formula	space group	case	method	remark	result
KBiRu2O6	Imm2	-	r2SCAN	-	mean density of states in a window of roughly ±0.2 eV centred on E_F 0.288 states/eV per atom; spin polarisation near the Fermi level -99.19 %; largest on-site spin moment 1.399 Bohr magnetons
anti-NiAs-type niobium mononitride	-	input structure in space group P63/mmc	MS2	-	mean density of states in a window of roughly ±0.2 eV centred on E_F 0.191 states/eV per atom; average v_F 4.373 10⁵ m/s
CdPbS2	P4/mmm	-	LDA	-	mean density of states in a window of roughly ±0.2 eV centred on E_F 0.137 states/eV per atom
Ba2NbSnO6	P4/mmm	(001)-plane biaxial strain: +1.5%, cell clamped out of plane	PBE	-	mean density of states in a window of roughly ±0.2 eV centred on E_F 0.106 states/eV per atom; mean biaxial stress (tension positive) 4.475 GPa
PtSSe	C2/m	(001)-plane biaxial strain: -2.4%, cell clamped out of plane	PBE+D3(BJ)	doubtful	mean density of states in a window of roughly ±0.2 eV centred on E_F 0.160 states/eV per atom
GeSiCSn	P3m1	+3.6% uniaxial strain along [0001], other dimensions held	r2SCAN	-	mean density of states in a window of roughly ±0.2 eV centred on E_F 0.060 states/eV per atom
Mg3B5C	Amm2	-	PBE	-	mean density of states in a window of roughly ±0.2 eV centred on E_F 0.152 states/eV per atom
CaMnAsBr	Pmm2	-	PBEsol	not the ground state	mean density of states in a window of roughly ±0.2 eV centred on E_F 0.227 states/eV per atom; average v_F 2.951 10⁵ m/s; spin polarisation near the Fermi level -26.98 %; largest on-site spin moment 4.256 Bohr magnetons